Computed values

rev-vdW-DF2 gives the reaction AlH3(N(CH3)3)* → AlH2(N(CH3)3)* + H* on Al-terminated Al3Ta(110) precovered with 7.2 Cl per nm² (1.4 nm² surface supercell) (remark: this method missed its lab check on clean surfaces' barriers; the surface itself rearranges; an adsorbed state may be short-lived; the layer has a lower arrangement that the search missed; may include a further rebuilding of the surface) an activation barrier from the adsorbed reactant of 0.08 eV.
RPBE//rev-vdW-DF2 gives the reaction Hf(NH2)(Cp)* → HfCp(NH)* + H* on Hf/N-terminated HfN(100) (remark: the barrier may be too low, as DFT didn't follow the whole path) an activation barrier from the adsorbed reactant of 0.76 eV.